HSE06, with the vacuum from r²SCAN+rVV10 run on Cu4TiS4 [I-42m], (001) surface plane finished: ionisation energy by HSE06 = 6.83 eV, electron affinity by HSE06 at the most stable face = 4.45 eV
r2SCAN run on Ba2NH3 [P3m1] finished: density = 4.30 g/cm³, cohesive energy = 3.29 eV/atom